Simulation summary

When tin substituted for nickel at the (110) twin boundary in MnP-structured NiSi (areal solute density 1.47 atoms/nm²) is calculated with r²SCAN, the nearest-neighbor Sn-Si distance (shortest) is 2.57 Å, the nearest-neighbor Sn-Ni distance (shortest) is 2.63 Å, the Bader charge of the Sn solute is 0.38 e and the dilation normal to the GB plane relative to the clean GB is 0.19 Å.

When substitutional Sn on the Si site at the (112)[11̄0] symmetric tilt grain boundary of C11b MoSi₂ (areal solute density 1.22 atoms/nm²) is calculated with r²SCAN, the nearest-neighbor Sn-Si distance (shortest) is 2.59 Å, the nearest-neighbor Sn-Mo distance (shortest) is 2.77 Å, the Bader charge of the Sn solute is 0.33 e and the dilation normal to the GB plane relative to the clean GB is 0.03 Å.